Crystal & Case & Theory & Remark & Activation energy from the adsorbed reactant [eV] \\
\hline
decomposition of adsorbed Al(CH$_{3}$CH(CH$_{2}$)CH$_{3}$)(acac) to adsorbed Al(acac) and CH$_{3}$CH(CH$_{2}$)CH$_{3}$ fragments on NiAl(110) with Al/Ni termination & acac: acetylacetonate & rev-vdW-DF2 & this method missed its lab check & 0.94 \\